Simulation summary

| Formula | Case | Method | Remark | Result |
|---|---|---|---|---|
| gaseous CoOCl2 | name: dichlorooxocobalt | ωB97M-V//ωB97X-D3(BJ) | not checked against measurements; the double hybrid and the other functionals disagree | adiabatic electron affinity (EA_a) 4.72 eV |
| gaseous FeH2(CO) | name: carbonyldihydridoiron | B2GP-PLYP-D3(BJ)//ωB97X-D3(BJ) | not checked against measurements; a ground state's spin is unsure; spin-contaminated | adiabatic electron affinity (EA_a) 1.37 eV |
| gaseous InH(NMe3) | name: hydrido(trimethylamine)indium | ωB97M-V//ωB97X-D3(BJ) | not checked against measurements; the ion is at best metastable; a dipole-bound anion wouldn't show in this basis | adiabatic electron affinity for forming the anion as weakly bound fragments -0.13 eV |
| gaseous SF4CF3 | - | ωB97M-V//ωB97X-D3(BJ) | not checked against measurements | adiabatic electron affinity (EA_a) 4.27 eV |